N on O's site in amorphous InGaZnO4 of low density (5.53 g/cm³), at an O site originally bonded to Ga at 1.90 Å, Zn at 2.02 Å, In at 2.11 Å, Zn at 2.12 Å; HSE06 (remark: a learned potential made the glass; not checked against measurements, and a related check on crystals missed; a single hole may be bound too weakly; one site in one model); transition level below conduction band (+1/0): 0.55 eV; transition level below conduction band (0/-1): 1.25 eV; transition level above valence band (+1/0): 2.12 eV; transition level above valence band (0/-1): 1.42 eV